Calculated properties

Within DFT-PBEsol, the band of the up-and-down vibration of H bonded to three Ru (one mode per cell) at the reacting site after the step SiHMe3 → SiMe3* + H* on clean Ru(0001) surface (1.0 nm² per periodic cell) (remark: not checked against measurements; the product may have lower forms) is found to have an infrared band strength per cell for out-of-plane polarisation of 0.1 km/mol.

The point defect O_i in MoN (Pnma) (energetically most favorable site, O dislodges N and takes its place, 6 Mo and 4 N around O, host N moved off regular sites, for H2O decomposing to dissolved O and free H2) was studied in PBEsol on rescaled r²SCAN geometries (remark: not checked against measurements; the defect's cell may have distorted, which slightly raises its energy; the lowest interstitial has a host atom off its site, which may take a high barrier to reach; in the undisturbed crystal it would dissolve less, bind to vacancies much more strongly and perhaps move faster), where its solution energy without ZPE correction equals 3.88 eV and its energy of solution corrected for zero-point vibrations using r2SCAN frequencies equals 3.65 eV.

Within r²SCAN ΔSCF on HSE06 geometries, an Al atom (bonded to 3 N at 1.86 Å; 2.1 Å from the defect's centre; 0.9 Å into the Al0.25Ga0.75N from the interface at the N face (000-1) of GaN) at an N vacancy (charge +1; 1.6 Å into the Al0.25Ga0.75N from the interface at the N face (000-1) of GaN) in a stack of Al0.25Ga0.75N grown pseudomorphically on GaN(0001) (remark: atoms' shifts narrowly missed their lab check; one small model of the interface; the alloy is an ordered stand-in; the frozen core made Al's shifts 12% off in test molecules) is found to have a shift in the aluminum 2p core-electron binding energy from its mean inside the pristine Al0.25Ga0.75N of 0.72 eV.

Within G0W0@ωB97X-D3(BJ)//ωB97X-D3(BJ), gaseous Hf(EtCp)(NMe2) (name: (dimethylamido)(ethylcyclopentadienyl)hafnium) (remark: not checked against measurements; spin-contaminated) is found to have an electron binding energy of occupied level 19, numbered downward from the highest with degenerate levels taken together of 20.4 eV, an electron binding energy of occupied level 20, numbered downward from the highest with degenerate levels taken together of 22.4 eV, an electron binding energy of occupied level 21, numbered downward from the highest with degenerate levels taken together of 24.7 eV, an electron binding energy of occupied level 22, numbered downward from the highest with degenerate levels taken together of 26.7 eV and an electron binding energy of occupied level 23, numbered downward from the highest with degenerate levels taken together of 26.9 eV.